| Compound | Space group | Case | Method | Remark | Result |
|---|---|---|---|---|---|
| titanium monosilicide | Pnma | vacancy-mediated migration of Rh, replacing titanium, paired with a titanium vacancy, axes b < c < a, rich limits from the pure elements or spontaneous vacancy formation, competing compounds not considered | PBEsol on r²SCAN geometries | the same calculation in r2SCAN missed its lab check; diffusion in real samples may be far faster | Q with thermal equilibrium vacancies (Ti-rich limit) 6.26 eV; Q with thermal equilibrium vacancies (Si-rich limit) 4.56 eV |
| antiparallel-stacked HfS$_2$ bilayer (interlayer sliding, AbC AcB → AbC BaC) | - | strain: -2% biaxial, stacking order: bottom → top, anions: uppercase | rev-vdW-DF2 | not checked against measurements; this method probably binds layers somewhat too strongly | interlayer binding energy per unit area 18.72 meV Å⁻²; sliding energy barrier 11.22 meV per unit cell; areal sliding energy barrier 1.031 meV Å⁻² |
| HZO | Pc | Hf-site Zn, polar orthorhombic phase, Hf and Zr in alternate (001) planes, charge -1, spin 1/2, about C1 symmetry, nucleus: Zn with 6 O at 2.09 to 2.26 Å, part of the defect, 2.09 Å from the atom with the most spin | r²SCAN on HSE06 geometries | this charge is never the stable one | net spin within the atom's Voronoi cell 0.000 electrons |
| perovskite (SrZrO$_3$)_8 containing 1 Zr-site Ga and 1 O-site F | - | most stable of the configurations tested, unstressed, P1 space group | r²SCAN+rVV10 | not checked against measurements | theoretical energy gap 4.2 eV |
| gaseous Mg(EtCp)F | - | name: (ethylcyclopentadienyl)fluoromagnesium | ωB97M-V without VV10//ωB97X-D3(BJ) | - | dipole moment 2.87 D |
| the gas-phase dissociation S(OtBu)2⁺ → S(OtBu) + OtBu⁺ (rearranged) | - | - | ωB97M-V//ωB97X-D3(BJ) | not checked against measurements | ΔE$_{diss}$(0 K) 1.17 eV |
| C-type dysprosium oxide | - | Dy-site Pb, substitutional site 8a, coordination number 6 with O ligands, mean bond length at the site 2.28 Å | r²SCAN with HSE06 band edges | a charge may not be stable; this method missed its lab check | lowest stable charge state q -2 e |
| amorphous In-Ga-Zn oxide (In:Ga:Zn = 4:1:1) | - | Zn atom (bonded to 4 O; 3.20 Å from the defect) at interstitial H (charge +1; as a hydroxyl; nearest metals Ga at 2.3 Å, Ga at 2.6 Å, In at 2.7 Å, Zn at 3.2 Å and In at 3.2 Å) | r2SCAN meta-GGA | such values missed their lab check; a learned potential made the glass; the sign means little, as η is near 1 | ⁶⁷Zn quadrupolar coupling constant C_Q -17.1 MHz; η$_Q$ 0.92 |
| divanadium nitride | P-31m | $\mathrm{Ge_{i}}$ migration | r2SCAN meta-GGA | - | germanium Bader net charge in the minimum-energy state -1.15 e; μ(Ge) in the lowest-energy state 0 Bohr magnetons; relaxation volume in the lowest-energy state 18.2 Å3; d$_{min}$(Ge-V) in the lowest-energy configuration 2.26 Å |
| amorphous phase of WO$_3$ | - | reaction W-O + H2O → W-OH + H-O of one molecule with one W-O bond, for cleavage of one 1.76 Å bond selected for a low transition-state energy, where the attacked W has 5 O neighbors and the departing O has 2 W neighbors, with an W–O–W angle of 126° | transition-state theory on r²SCAN+rVV10 | not checked against measurements; a learned potential made the glass; other bonds change too; its cells are open ones, with large voids; the search is unsure in glasses with a metal; no tunnelling or back reaction | log10 of the first-order rate constant in s⁻¹ at 400 °C for a molecule adjacent to the bond 10.8; log₁₀ of the pseudo-first-order rate constant per bond in s⁻¹, in equilibrium with gas at 1 bar and 400 °C 7.6; log10 of the first-order rate constant in s⁻¹ at 900 °C for a molecule adjacent to the bond 11.7; log₁₀ of the pseudo-first-order rate constant per bond in s⁻¹, in equilibrium with gas at 1 bar and 900 °C 6.4 |
| zinc-blende ZnSe | F-43m | P on Se's site, charge -1 | r2SCAN meta-GGA | - | isotropic on-site force constant of P 13.0 eV/Å² |
| rhombohedral BaTiO3 | R3m | Mn on Ti's site | DD-RSH-CAM | not converged with the cell's size; less sure for a partly filled d or f shell; this method missed its lab check | trap level E$_t$ − E$_v$ (3+/2+) 1.03 eV; trap depth E$_c$ − E$_t$ (3+/2+) 4.16 eV |
| the reaction HCHO* → CH2* + O* on Ru(0001) precovered with 1.3 dmbd per nm² | - | 1.59 nm² cell, dmbd: 2,3-dimethylbutadiene | optB88-vdW//rev-vdW-DF2 | the same calculation in rev-vdW-DF2 missed its lab check on clean surfaces' barriers | E$_a$ from the adsorbed reactant 0.87 eV; reverse activation barrier from the separately adsorbed products 1.81 eV |
| cubic boron arsenide | - | Be-Si pair ($\mathrm{Be_{B}}$–$\mathrm{Si_{As}}$), charge 0, atom: As with 3 B at 2.05 to 2.09 Å and 1 Be at 2.11 Å, 2.1 Å from the defect | HSE06 ΔSCF on r²SCAN geometries | such values missed their lab check; one k-point can split like atoms by about 0.3 eV | As 3d binding energy shift with respect to the pristine bulk -0.61 eV |
| H interstitial near the HfO$_2$–Ge(001) interface | - | 0.2 Å into the amorphous HfO2 from interface 1, the upper (001) face of Ge against HfO2, bonded to 1 O at charge +1, bonded to 1 O at charge -1 | HSE06 hybrid DFT | one site in one model; includes a wider rearrangement of the stack; the H stays a proton, with its electrons on the stack's own atoms; its depth differs with its charge; this method missed its lab check; includes rebonding | mass-weighted displacement ΔQ between charge states +1 and -1 32.6 amu^½ Å |
| Ge:Mg (Fd-3m, 3.12 at.% substitutional, N_Mg = 1.4×10²¹ cm⁻³) | - | periodically repeated neutral dopants, lattice constants fixed at the undoped r2SCAN values, no SOC, L-point conduction band edge | r2SCAN meta-GGA | not checked against measurements | E$_V$ − E$_F$ (undoped host with the same number of holes in jellium) 0.723 eV |
| an O vacancy with added F near the interface of SiO2 on GaN(1-100) | - | 0.7 Å into the amorphous SiO2 from interface 1 | TASK | one site in one model; one charge is only metastable; the same calculation in HSE06 missed its lab check | ε(+1/0) − E$_{VBM}$, GaN 3.13 eV |
| dissociative ionization of gaseous Mo(CO)3(NH3) to Mo(CO)3⁺ + NH3 + 2e⁻ by electron impact | - | - | CCSD(T)//ωB97X-D3(BJ) | not checked against measurements | thermochemical reaction threshold ΔE(0 K) 9.42 eV |
| aluminum nitride | - | Ga-Li pair ($\mathrm{Ga_{Al}}$–$\mathrm{Li_{Al}}$), charge +1, spin 3/2, about Cs symmetry, nucleus: Li with 4 N at 2.01 to 2.10 Å, part of the defect, 2.09 Å from the atom with the most spin | PBEsol on HSE06 geometries | - | isotropic hyperfine constant a(⁷Li) -5.88 MHz; ⁷Li dipolar hyperfine coupling T (A∥ = a$_{iso}$ + 2T) -0.62 MHz; C$_Q$(⁷Li) 0.04 MHz; net spin within the atom's Voronoi cell 0.102 electrons |
| baddeleyite-type hafnium oxide | - | Mg-Ta pair ($\mathrm{Mg_{Hf}}$–$\mathrm{Ta_{Hf}}$), charge -2, spin 1/2, about C1 symmetry, nucleus: O with 3 Hf at 2.11 to 2.26 Å and 1 Ta at 2.21 Å, 2.21 Å from the atom with the most spin | DD-PBE0 on HSE06 geometries | - | ¹⁷O A$_{iso}$ 0.44 MHz; ¹⁷O anisotropic hfi parameter (A∥ − a)/2 -4.07 MHz; net spin within the atom's Voronoi cell 0.043 electrons |
| In-Ga-Zn oxide (amorphous, 1:3:2 metal atomic ratio) | - | Ga atom (bonded to 4 O at 1.80 to 1.93 Å), defect-free quenched configuration #6 | r²SCAN with semicore states | such values missed their lab check; a learned potential made the glass | ⁷¹Ga C_Q -21.9 MHz |
| thermal ALD of Mo on Mo(321) using Mo(C$_6$H$_6$)$_2$ and HCOOH | - | doses: 10 Pa for 2 s then 100 Pa for 10 s, with 5 s purges | a mean-field microkinetic model on optB88-vdW//rev-vdW-DF2 (worse than guessing on published processes) | this model missed its lab check; every site acts as a step edge in the model; the precursor already loosens a ligand as it lands; the model has no sink for the precursor's carbon, so any that stays limits growth; saturation is unsure, as dense layers rebuild the surface; no growth of Mo, with solid MoO2 favoured; that may be false, as this functional puts deposition too far uphill | net per-cycle Mo growth at 100 °C 0.00 atoms/nm² |
| reaction Ru(tmm)(CO)2* → Ru(CO)2* + tmm* on Al/Ru-terminated RuAl(110) | - | tmm: trimethylenemethane | rev-vdW-DF2 | this method missed its lab check | E$_a$ from the adsorbed reactant 0.56 eV |
| In-Ga-Zn oxide (amorphous, 3:1:1 metal atomic ratio) | - | O atom (of a hydroxyl; neighbours Ga at 2.07 Å (which has 5 O), Ga at 2.23 Å (6 O), In at 2.26 Å (6 O); H at 0.984 Å; 0.98 Å from the defect) at interstitial H (charge -1; as a hydroxyl; nearest metals Ga at 2.5 Å, In at 2.7 Å, Ga at 2.7 Å, In at 2.9 Å and Ga at 3.1 Å) | LAK on r²SCAN geometries | such values missed their lab check; a learned potential made the glass; it may ionize in a larger cell; metals trap two of the electrons, and in HSE06 such forms are almost never as stable as charge +1; includes a lasting rearrangement of the glass | C_Q (e²qQ/h) of ¹⁷O -6.27 MHz; η$_Q$ 0.14 |